DFT results

According to one-shot HSE06 on r2SCAN+rVV10 orbitals and geometries, a free-standing (101) film of 8 cation layers cut from polar orthorhombic (Pca21) Hf0.5Zr0.5O2 (polar axis c, Hf and Zr in alternate planes, with 1 HF taken up on each face per 37 Å² cell) (remark: not checked against measurements; the bare film is only metastable; it may have no barrier to the lower form; sensitive to the arrangement of H; only metastable) has an ionisation energy change ΔIE from the bare film (bulk band-edge reference, two-face average) of 1.14 eV.